First-principles data

We ran DFT (r2SCAN) on an H atom (of a hydroxyl; nearest O at 1.010 and 1.62 Å; its O has Ga at 1.89 Å (which has 4 O), In at 2.16 Å (6 O)) at interstitial H (charge -1; as a hydroxyl; nearest metals Ga at 2.3 Å, Zn at 2.6 Å, In at 2.8 Å, In at 2.8 Å and Zn at 2.9 Å) in amorphous InGaZnO4 of low density (5.53 g/cm³) (remark: such values missed their lab check, which had only other elements; a learned potential made the glass; it may ionize in a larger cell; metals trap two of the electrons, and in HSE06 such forms are almost never as stable as charge +1; includes a lasting rearrangement of the glass) and found that its nuclear quadrupole coupling constant C_Q of ²H is 0.170 MHz and its EFG asymmetry parameter η is 0.12.